DFT results

Fe$_{2}$Co$_{3}$Ni$_{3}$ (space group #115), substitutional Pd on the Ni site (PdNi) (next to 4 Co, 4 Fe and 4 Ni), Pd doping level: 16.7% | revTPSS | density of electronic states g(E) within roughly 0.4 eV on either side of the Fermi level 0.775 states/eV per atom | spin polarisation near the Fermi level -57.70 % | net spin magnetisation per cell 24.79 Bohr magnetons | maximum local spin moment 2.891 Bohr magnetons
TiTaWN$_{3}$ (space group #156) | PBEsol | density of electronic states g(E) within roughly 0.4 eV on either side of the Fermi level 0.277 states/eV per atom
pyrite-type CuSe$_{2}$, substitutional S on the Se site (SSe), S doping level: 12.5% | WC | density of electronic states g(E) within roughly 0.4 eV on either side of the Fermi level 0.561 states/eV per atom
ThCu$_{2}$ (space group #191) | WC | density of electronic states g(E) within roughly 0.4 eV on either side of the Fermi level 0.752 states/eV per atom
PtNi$_{3}$ (space group #65) | LDA (VWN) | density of electronic states g(E) within roughly 0.4 eV on either side of the Fermi level 1.556 states/eV per atom | spin polarisation near the Fermi level -49.93 % | maximum local spin moment 0.765 Bohr magnetons
alpha-TiCl3 (space group R-3) | rev-vdW-DF2 | density of electronic states g(E) within roughly 0.4 eV on either side of the Fermi level 0.633 states/eV per atom | spin polarisation near the Fermi level 89.13 % | maximum local spin moment 0.834 Bohr magnetons
V2HfMoO8 (space group Cmmm), Ti substituting for V, 1 in 4 | r2SCAN | density of electronic states g(E) within roughly 0.4 eV on either side of the Fermi level 0.309 states/eV per atom | spin polarisation near the Fermi level 99.48 % | net spin magnetisation per cell 7 Bohr magnetons | maximum local spin moment 1.535 Bohr magnetons
Ta$_{7}$NbC$_{2}$N$_{2}$ (space group #6) | LDA | density of electronic states g(E) within roughly 0.4 eV on either side of the Fermi level 0.371 states/eV per atom
ZrCo$_{6}$Ge$_{6}$ (space group #162), substitutional Bi on the Ge site (BiGe) (site 3 of 3), sublattice concentration 1/18 | PBE+rVV10L | density of electronic states g(E) within roughly 0.4 eV on either side of the Fermi level 0.776 states/eV per atom
TiNiSi$_{2}$ (space group #123), substitutional Ta on the Ti site (TaTi), sublattice concentration 1/8 | PBE | density of electronic states g(E) within roughly 0.4 eV on either side of the Fermi level 0.533 states/eV per atom
MgTaReZn (space group #216) | PBEsol | density of electronic states g(E) within roughly 0.4 eV on either side of the Fermi level 0.555 states/eV per atom
LaHg$_{2}$ (space group #191), neutral O interstitial (O$_{\mathrm{i}}$), (0001)-oriented, in-plane biaxial strain of -1%, supercell size 36 atoms | r2SCAN+D4 | density of electronic states g(E) within roughly 0.4 eV on either side of the Fermi level 0.620 states/eV per atom
ScBC (space group #194), neutral B-site vacancy (VB), 24 atoms/cell | PBEsol | density of electronic states g(E) within roughly 0.4 eV on either side of the Fermi level 0.219 states/eV per atom
ZrMoN$_{2}$ (space group #187), substitutional Hf on the Zr site (HfZr), Hf doping level: 11.1% | PBEsol | density of electronic states g(E) within roughly 0.4 eV on either side of the Fermi level 0.523 states/eV per atom
Pb3C2Ge (space group P3m1) | r2SCAN | density of electronic states g(E) within roughly 0.4 eV on either side of the Fermi level 0.219 states/eV per atom
WAs$_{2}$ (space group #12) | PBEsol | density of electronic states g(E) within roughly 0.4 eV on either side of the Fermi level 0.422 states/eV per atom
LaAu (space group Cmcm), K substituting for La, 1 in 12 | r2SCAN | density of electronic states g(E) within roughly 0.4 eV on either side of the Fermi level 0.775 states/eV per atom
CoNi$_{3}$Si$_{8}$ (space group #47) | PBEsol | density of electronic states g(E) within roughly 0.4 eV on either side of the Fermi level 0.177 states/eV per atom
Pt$_{3}$PdGeSi$_{3}$ (space group #6) | LDA | density of electronic states g(E) within roughly 0.4 eV on either side of the Fermi level 0.255 states/eV per atom
NiSi$_{2}$ (space group #225), substitutional In on the Si site (InSi), sublattice concentration 1/16 | LDA | density of electronic states g(E) within roughly 0.4 eV on either side of the Fermi level 0.278 states/eV per atom
Hf5CN4 (space group R-3m) | r2SCAN (remark: doubtful) | density of electronic states g(E) within roughly 0.4 eV on either side of the Fermi level 0.248 states/eV per atom
cattierite (CoS$_{2}$), substitutional Cl on the S site (ClS), sublattice concentration 1/16 | PBEsol | density of electronic states g(E) within roughly 0.4 eV on either side of the Fermi level 0.577 states/eV per atom | spin polarisation near the Fermi level 17.79 % | net spin magnetisation per cell 5.613 Bohr magnetons | maximum local spin moment 0.786 Bohr magnetons
W$_{2}$Ti$_{2}$C$_{3}$Si (space group #164) | PBE | density of electronic states g(E) within roughly 0.4 eV on either side of the Fermi level 0.400 states/eV per atom
TiSnSe4 (space group P-3m1) | LDA | density of electronic states g(E) within roughly 0.4 eV on either side of the Fermi level 0.305 states/eV per atom
InBP$_{2}$ (space group #160), substitutional Pb on the In site (PbIn), sublattice concentration 1/7 | PBEsol | density of electronic states g(E) within roughly 0.4 eV on either side of the Fermi level 0.212 states/eV per atom
ZrSn$_{3}$AsTe$_{7}$ (space group #166), middle dopant–dopant configuration | PBEsol | density of electronic states g(E) within roughly 0.4 eV on either side of the Fermi level 0.581 states/eV per atom
NbSiC2 (space group P63mc), neutral C-on-Si antisite, 32-atom cell | r2SCAN | density of electronic states g(E) within roughly 0.4 eV on either side of the Fermi level 0.323 states/eV per atom
Pd$_{3}$Hg (space group #194) | PBE (remark: doubtful) | density of electronic states g(E) within roughly 0.4 eV on either side of the Fermi level 0.758 states/eV per atom
frohbergite (FeTe$_{2}$) | LDA | density of electronic states g(E) within roughly 0.4 eV on either side of the Fermi level 0.481 states/eV per atom
Ti$_{7}$Nb$_{3}$Si$_{6}$ (space group #189), substitutional Hf on the Ti site (HfTi) (15-fold site), sublattice concentration 1/14 | PBEsol | density of electronic states g(E) within roughly 0.4 eV on either side of the Fermi level 0.774 states/eV per atom
Ni | AM05 | density of electronic states g(E) within roughly 0.4 eV on either side of the Fermi level 1.497 states/eV per atom | spin polarisation near the Fermi level -69.82 % | maximum local spin moment 0.685 Bohr magnetons; vs expt.: ordered moment = 0.6 μB (fcc, for Ni, 0 K, neutron diffraction)
Be5Au (space group F-43m) | WC | density of electronic states g(E) within roughly 0.4 eV on either side of the Fermi level 0.144 states/eV per atom